DFT results

compound & system & theory & remark & result \\
\hline
amorphous SiO$_2$ surface with OH at an areal density of 4.1 nm⁻² & C atom (in a molecule with no bond to the surface; bonded to H, 2 C and Ru; one of 5 alike) of intact adsorbed RuCpEt(CO)2, coverage 0.69 × 10¹⁴ cm⁻² & r2SCAN ΔSCF on r2SCAN+rVV10 geometries & not checked against measurements; one small patch, and a learned potential made the glass; the surface is metastable, as it has a lower form & core-level C 1s binding-energy shift (relative to C bonded to H, 2 C and Ru in gaseous RuCpEt(CO)2) -0.54 eV; initial-state part of the C 1s shift (relative to C bonded to H, 2 C and Ru in gaseous RuCpEt(CO)2) 0.11 eV \\
hydroxylated α-Al$_2$O$_3$(0001) surface with 15.3 bridging OH groups per nm² & C atom (in a molecule with no bond to the surface; bonded to 2 H and 2 C; one of 2 alike) of intact adsorbed tricarbonyl(1,3-cyclohexadiene)ruthenium, coverage 0.73 × 10¹⁴ cm⁻² & r2SCAN ΔSCF on r2SCAN+rVV10 geometries & not checked against measurements & core-level C 1s binding-energy shift (relative to C bonded to 2 H and 2 C in gaseous Ru(chd)(CO)3) -0.79 eV; initial-state part of the C 1s shift (relative to C bonded to 2 H and 2 C in gaseous Ru(chd)(CO)3) -0.19 eV; final-state (screening) part of the C 1s shift (relative to C bonded to 2 H and 2 C in gaseous Ru(chd)(CO)3) -0.60 eV \\